DFT results

Calculations on K2Mg3SiP4 in C222 with the study of doping limits (r2SCAN, against HSE06's band edges) yield an n-type pinning energy below the CBM of 0.619 eV and a p-type Fermi level limit above E_v of 0.48 eV.
With DFT-r2SCAN, we obtain for Ba4Ir3O10 in P2_1/c a theoretical band-gap energy of 0.00 eV.